Calculated properties

H2 S1 Sc2 [P-3m1], spin-orbit: if heavy | r2SCAN | α²F-weighted log-average phonon energy from r2SCAN, including any correction for SOC 33.1 meV | r2SCAN λ⟨ω²⟩ with spin-orbit correction where applied 484 meV²
Mg4 Nb3 Y1 [P4/mmm], spin-orbit: if heavy | r2SCAN | α²F-weighted log-average phonon energy from r2SCAN, including any correction for SOC 14.7 meV | r2SCAN London penetration depth λL in the clean limit, including any SOC correction 73 nm | intrinsic coherence length ξ0 (r²SCAN, SOC-corrected where applicable) 185 nm | spread of the SC gap Δ(k) over the FS (r2SCAN, incl. any SOC correction) 95 % | r2SCAN λ⟨ω²⟩ with spin-orbit correction where applied 177 meV²
B4 Li2 Mg1 [R-3m], spin-orbit: if heavy | r2SCAN | α²F-weighted log-average phonon energy from r2SCAN, including any correction for SOC 59.2 meV | r2SCAN London penetration depth λL in the clean limit, including any SOC correction 50 nm | intrinsic coherence length ξ0 (r²SCAN, SOC-corrected where applicable) 70 nm | spread of the SC gap Δ(k) over the FS (r2SCAN, incl. any SOC correction) 197 % | r2SCAN λ⟨ω²⟩ with spin-orbit correction where applied 2535 meV²
Mo7 Si1 [Pm-3], spin-orbit: if heavy | r2SCAN | α²F-weighted log-average phonon energy from r2SCAN, including any correction for SOC 20.5 meV | r2SCAN London penetration depth λL in the clean limit, including any SOC correction 62 nm | intrinsic coherence length ξ0 (r²SCAN, SOC-corrected where applicable) 43 nm | spread of the SC gap Δ(k) over the FS (r2SCAN, incl. any SOC correction) 34 % | r2SCAN λ⟨ω²⟩ with spin-orbit correction where applied 370 meV²